First-principles data

* tetragonal HgSnSe2 (I-42d, No. 122): GGA-PBEsol density ρ 6.019 g/cm3, average nearest-neighbor distance ⟨dNN⟩ 2.730 Å, lattice parameter a 6.491 Å, lattice parameter c 12.50 Å, average Sn-site bond length (4 nearest neighbors) 2.880 Å
* monoclinic Al3AsSb2 (Cm, No. 8): GGA-PBEsol density ρ 5.170 g/cm3, average nearest-neighbor distance ⟨dNN⟩ 2.669 Å, lattice parameter a 5.571 Å, lattice parameter b 5.544 Å, lattice parameter c 8.738 Å, angle β between the conventional lattice vectors a and c 108.0 degrees
* PbRuO3 (Pnma), at 6 GPa: GGA-PBEsol density ρ 10.11 g/cm3, average nearest-neighbor distance ⟨dNN⟩ 2.063 Å, relative change in volume ΔV/V0 -3.126 %
* orthorhombic SnCd2SiAs4 (Fmm2, No. 42): r²SCAN density ρ 5.334 g/cm3, average nearest-neighbor distance ⟨dNN⟩ 2.478 Å
* trigonal Al4N2AsSb (P3m1, No. 156): GGA-PBEsol density ρ 4.366 g/cm3, average nearest-neighbor distance ⟨dNN⟩ 2.167 Å, lattice parameter a 3.165 Å, lattice parameter c 14.58 Å, average distance from the Al site to its first coordination shell 2.132 Å
* BaCa3Ni6Cu2 (R3m): r²SCAN density ρ 6.330 g/cm3, average nearest-neighbor distance ⟨dNN⟩ 2.680 Å, lattice parameter a 5.172 Å, lattice parameter c 25.03 Å, average Ni-site bond length (12 nearest neighbors) 2.798 Å
* CsTcF6 (R-3m): r²SCAN density ρ 3.993 g/cm3, average nearest-neighbor distance ⟨dNN⟩ 2.043 Å, lattice parameter a 5.637 Å, lattice parameter c 15.63 Å, average distance from the F site to its first coordination shell 1.877 Å
* NpPd2Si2 (I4/mmm): GGA-PBEsol density ρ 10.25 g/cm3, average nearest-neighbor distance ⟨dNN⟩ 2.512 Å, lattice parameter a 3.992 Å, lattice parameter c 10.29 Å, average Pd-site bond length (4 nearest neighbors) 2.449 Å
* monoclinic Zn2SnCd2Te5 (Cm, No. 8), Cm ordering, 53% unlike pairs: GGA-PBEsol density ρ 5.705 g/cm3, average nearest-neighbor distance ⟨dNN⟩ 2.707 Å, lattice parameter a 7.576 Å, lattice parameter b 23.08 Å, lattice parameter c 7.935 Å, angle β between the conventional lattice vectors a and c 111.0 degrees
* trigonal Rh2MgBa3O8 (P-3m1, No. 164): r²SCAN density ρ 5.935 g/cm3, average nearest-neighbor distance ⟨dNN⟩ 2.085 Å, lattice parameter a 5.667 Å, lattice parameter c 7.748 Å, average Mg-site bond length (6 nearest neighbors) 2.087 Å
* monoclinic TaLaMg2O6 (C2/m, No. 12): HSE density ρ 5.752 g/cm3, average nearest-neighbor distance ⟨dNN⟩ 2.005 Å, lattice parameter a 10.93 Å, lattice parameter b 5.342 Å, lattice parameter c 5.200 Å, angle β between the conventional lattice vectors a and c 117.9 degrees
* cubic CuV7 (Im-3m, No. 229): r²SCAN density ρ 6.723 g/cm3, average nearest-neighbor distance ⟨dNN⟩ 2.564 Å, lattice parameter a 5.921 Å, average Cu-site bond length (8 nearest neighbors) 2.564 Å
* monoclinic C4H9PO4S (Pc, No. 7): HSE06+D3 density ρ 1.472 g/cm3, average nearest-neighbor distance ⟨dNN⟩ 1.245 Å, lattice parameter a 7.139 Å, lattice parameter b 5.170 Å, lattice parameter c 13.22 Å, angle β between the conventional lattice vectors a and c 121.6 degrees
* monoclinic HgZn5O6 (C2/m, No. 12): r²SCAN density ρ 8.126 g/cm3, average nearest-neighbor distance ⟨dNN⟩ 2.080 Å, lattice parameter a 5.412 Å, lattice parameter b 9.319 Å, lattice parameter c 5.386 Å, angle β between the conventional lattice vectors a and c 110.3 degrees
* orthorhombic PbRbIBr2 (Cmc21, No. 36): HSE density ρ 4.791 g/cm3, average nearest-neighbor distance ⟨dNN⟩ 3.136 Å, lattice parameter a 4.601 Å, lattice parameter b 15.48 Å, lattice parameter c 11.28 Å, average Rb-site bond length (8 nearest neighbors) 3.683 Å
* rhombohedral BeMg5SSe5 (R3, No. 146): GGA-PBEsol density ρ 3.244 g/cm3, average nearest-neighbor distance ⟨dNN⟩ 2.376 Å, lattice parameter a 7.085 Å, lattice parameter c 19.69 Å, average Be-site bond length (4 nearest neighbors) 2.261 Å
* monoclinic Ti3Si2O (C2/m, No. 12): r²SCAN density ρ 4.325 g/cm3, average nearest-neighbor distance ⟨dNN⟩ 2.266 Å, lattice parameter a 5.940 Å, lattice parameter b 9.760 Å, lattice parameter c 6.032 Å, angle β between the conventional lattice vectors a and c 108.6 degrees
* tetragonal CuRu4Mo (I422, No. 97): r²SCAN density ρ 10.98 g/cm3, average nearest-neighbor distance ⟨dNN⟩ 2.428 Å, lattice parameter a 5.912 Å, lattice parameter c 4.879 Å, average Ru-site bond length (5 nearest neighbors) 2.544 Å
* B2 InPd, +2.4% isotropic strain within the (110) plane: r²SCAN density ρ 10.25 g/cm3, average nearest-neighbor distance ⟨dNN⟩ 2.812 Å, shortest In–X distance (X in the first shell) 2.812 Å, longest In–neighbour distance in the first coordination sphere 2.901 Å, strain component in the direction normal to (110) -2.399 %
* FeCo3Pt3 (Cm): GGA-PBEsol density ρ 15.24 g/cm3, average nearest-neighbor distance ⟨dNN⟩ 2.512 Å, lattice parameter a 11.15 Å, lattice parameter b 2.660 Å, lattice parameter c 6.431 Å, angle β between the conventional lattice vectors a and c 110.9 degrees
* monoclinic HfCrNaTe4 (Cm, No. 8), AFM, alternating (001) planes: r²SCAN density ρ 5.767 g/cm3, average nearest-neighbor distance ⟨dNN⟩ 2.857 Å
* trigonal FeCs2F6 (P-3m1, No. 164), AFM, alternating (10-10) planes: GGA-PBEsol density ρ 4.527 g/cm3, average nearest-neighbor distance ⟨dNN⟩ 2.111 Å
* orthorhombic RbGeCl3 (Pmn21, No. 31): HSE density ρ 2.807 g/cm3, average nearest-neighbor distance ⟨dNN⟩ 2.681 Å, lattice parameter a 4.047 Å, lattice parameter c 7.963 Å, minimum nearest-neighbour distance for Rb 3.302 Å
* tetragonal CaH2 (P42/mnm, No. 136): HSE density ρ 1.477 g/cm3, average nearest-neighbor distance ⟨dNN⟩ 2.245 Å, lattice parameter a 5.093 Å, lattice parameter c 3.650 Å, minimum nearest-neighbour distance for Ca 2.245 Å; vs experimental value: CaH2 (distorted PbCl2 type, Pnma): density 1.9 g/cm³